DFT results

Formula	Space group	Case	Theory	Remark	Result
Cd$_4$Mg$_2$S$_3$Se$_3$	P3m1	at 8 GPa	DFT (LDA)	-	direction-averaged hole mass m$_h$ (harmonic mean) 0.368 mₑ
orthorhombic tridymite (O$_2$Si)	C222$_1$	-1% uniaxial strain along [100]	DFT-r2SCAN	doubtful	direction-averaged hole mass m$_h$ (harmonic mean) 2.441 mₑ
Pb2HfZrO6	P4/mmm	-	DFT-r2SCAN	doubtful	direction-averaged hole mass m$_h$ (harmonic mean) 0.495 mₑ
CaSrSn2O6	Fm-3m	-	DFT-PBEsol	doubtful	direction-averaged hole mass m$_h$ (harmonic mean) 0.985 mₑ
Mg$_3$P$_2$	P-3m1	-	DFT-PBEsol	-	direction-averaged hole mass m$_h$ (harmonic mean) 0.297 mₑ; G$_{VRH}$ 30.16 GPa; Hill Young's modulus E$_H$ 78.24 GPa; c$_{11}$ 118.0 GPa; c$_{12}$ 55.68 GPa
GaInTe$_4$Zn	C2	-3% biaxial strain in the (001) plane	DFT-PBEsol	-	direction-averaged hole mass m$_h$ (harmonic mean) 0.159 mₑ; total energy per atom referenced to zero strain 14.12 meV per atom; average in-plane stress (σ$_{xx}$ + σ$_{yy}$)/2 (tensile > 0) -2.496 GPa
α-quartz-type AlO$_4$P	-	+3% uniaxial strain along [11-20]	GLLB-SC	doubtful	direction-averaged hole mass m$_h$ (harmonic mean) 5.094 mₑ
Ge7Si9	Pm	-	DFT-PBEsol	-	direction-averaged hole mass m$_h$ (harmonic mean) 0.157 mₑ
Bi$_2$In$_2$SeTe$_5$	-	free-standing 2D crystal	DFT-PBE	-	direction-averaged hole mass m$_h$ (harmonic mean) 0.244 mₑ
hexagonal O$_3$W	P6/mmm	at 6 GPa	DFT-r2SCAN	-	direction-averaged hole mass m$_h$ (harmonic mean) 1.839 mₑ
F$_{12}$Mg$_4$NaRb$_3$	Im-3m	+0.75% biaxial strain in the (111) plane	DFT-PBE	doubtful	direction-averaged hole mass m$_h$ (harmonic mean) 2.705 mₑ
ZrHf3O8	Cmmm	+5.4% shear strain between [001] and [100]	DFT-PBE	doubtful	direction-averaged hole mass m$_h$ (harmonic mean) 2.147 mₑ
Hf$_2$SSe$_5$Zr	P3m1	-	DFT-PBE	doubtful: the gap is so narrow that the bands may be inverted	direction-averaged hole mass m$_h$ (harmonic mean) 0.251 mₑ
AlGa$_2$N$_6$Sc$_3$	P3m1	-1.5% biaxial strain in the (0001) plane	DFT-PBE	doubtful	direction-averaged hole mass m$_h$ (harmonic mean) 0.715 mₑ
Sn3SiO8	P2/m	-	DFT-PBEsol	-	direction-averaged hole mass m$_h$ (harmonic mean) 1.574 mₑ
ScGaB2N4	P-42m	+1.6% uniaxial strain along [110], other dimensions held	DFT-PBE	-	direction-averaged hole mass m$_h$ (harmonic mean) 1.276 mₑ